Simulation summary

crystal  system  theory  remark  result
amorphous SiO2 with 4.1 OH per nm²  reaction [C5H9O2]* + Ru(tmm)(CO)3 → [C5H9O2]Ru(tmm)(CO)2* + CO (Ru(tmm)(CO)3 = tricarbonyl(trimethylenemethane)ruthenium) at a full inhibitor layer of pivalic acid (bound by tBuCOOH + OH* → C5H9O2* + H2O; 2.8 per nm²), 1.45 nm² cell  r2SCAN+rVV10  not checked against measurements; an unconfirmed saddle; one patch of a glass that a learned potential made; the slab has a lower form  transition-state energy relative to the separated reactants 1.55 eV; E$_{a}$ from the adsorbed state 2.19 eV
clean TiN(100) surface  reaction RuO4 → RuO3* + O* at a full inhibitor layer of butanal (bound by butanal → C4H7O* + ½ H2; 5.6 per nm²), 1.78 nm² surface unit cell  rev-vdW-DF2//r2SCAN+rVV10  not checked against measurements; a higher saddle may lie on the way; from a constrained structure, not a true saddle; its electronic state is in doubt; the inhibitors move aside, over an unknown barrier; the top may be a constrained point on the way into the layer  transition-state energy relative to the separated reactants 0.02 eV; change in transition-state energy on inhibition, inhibited minus uninhibited, most favourable site on each surface 5.64 eV
clean Cu(111)  reaction [C4H10O3P]* + MoO2Cl2 → Cl* + [C4H10O3P]MoO2Cl* at a full inhibitor layer of butylphosphonic acid (bound by BuPO3H2 → PC4H10O3* + ½ H2; 5.4 per nm²), 1.48 nm² surface unit cell  r2SCAN+rVV10  not checked against measurements; a higher saddle may lie on the way; from a constrained structure, not a true saddle; the top may be a constrained point on the way into the layer  transition-state energy relative to the separated reactants 0.70 eV
amorphous TiO$_{2}$ with 4.1×10¹⁴ OH/cm²  reaction O-H* + HfCl4 → O-HfCl3* + HCl at a full inhibitor layer of pyridine (bound by pyridine + H* → C5H6N*; 1.4 per nm²), less one molecule per cell,, 1.46 nm² surface unit cell  HSE06-D3(BJ)//r2SCAN+rVV10  not checked against measurements; one patch of a glass that a learned potential made  transition-state energy relative to the separated reactants -1.21 eV; E$_{a}$ from the adsorbed state 1.46 eV; change in transition-state energy on inhibition, inhibited minus uninhibited, most favourable site on each surface 0.46 eV; ΔE, separated reactants → adsorbed products -1.45 eV; reaction energy from the separated reactants to the separated products -1.02 eV
OSG network (SiCOH) of composition Si$_{30}$C$_{10}$O$_{55}$H$_{30}$ with a third as many CH3 groups as silicon atoms  reaction Si-CH3 + H2 → Si-H + CH4 of one molecule with one Si-CH3 bond, one typical bond, r = 1.83 Å, θ(Si–C–X) = 109°/111°/113°, nearest neighbors of attacked Si: 3 O and 1 C, of leaving C: 3 H and 1 Si  rev-vdW-DF2 on r2SCAN+rVV10 geometries  barely checked against measurements; the glass is a bond-switching model; other bonds change too; probably about 0.2 eV too low, to judge by coupled cluster on molecules  E(TS) − E(free molecule) − E(empty glass) 2.94 eV; reaction barrier measured from the molecule's most stable state beside the bond 3.00 eV
bare Ru(0001)  reaction Ru(PhEt)(Et-chd) → Ru(PhEt)* + Et-chd* (Ru(PhEt)(Et-chd) = (1-ethyl-1,4-cyclohexadiene)(ethylbenzene)ruthenium) at a full inhibitor layer of bis(dimethylamino)dimethylsilane (bound by SiMe2(NMe2)2 → SiC6H17N2* + ½ H2; 1.9 per nm²), 1.57 nm² cell  r2SCAN+rVV10  not checked against measurements; a higher saddle may lie on the way; from a constrained structure, not a true saddle; the inhibitors move aside, over an unknown barrier  transition-state energy relative to the separated reactants 2.68 eV; E$_{a}$ from the adsorbed state 3.45 eV; change in transition-state energy on inhibition, inhibited minus uninhibited, most favourable site on each surface 4.79 eV
bare W(110)  reaction [S]* + HfCp2Cl2 → Cl* + [S]Hf(C5H5)2Cl* (HfCp2Cl2 = dichlorobis(cyclopentadienyl)hafnium) at a full inhibitor layer of butanethiol (bound by BuSH → C4H9* + S* + ½ H2; 2.7 per nm²), 1.48 nm² cell  r2SCAN+rVV10  not checked against measurements; from a constrained structure, not a true saddle  transition-state energy relative to the separated reactants 0.46 eV; E$_{a}$ from the adsorbed state 1.36 eV
amorphous Al$_{2}$O$_{3}$ with 7.2×10¹⁴ OH/cm²  reaction [C6H6N]* + Ru(tmm)(CO)3 → [C6H6N]Ru(tmm)(CO)2* + CO (Ru(tmm)(CO)3 = tricarbonyl(trimethylenemethane)ruthenium) at a full inhibitor layer of aniline (bound by aniline + OH* → C6H6N* + H2O; 4.5 per nm²), less one molecule per cell,, 1.11 nm² surface unit cell  optB88-vdW//r2SCAN+rVV10  not checked against measurements; an unconfirmed saddle; one patch of a glass that a learned potential made; the slab has a lower form  transition-state energy relative to the separated reactants 0.97 eV; E$_{a}$ from the adsorbed state 1.64 eV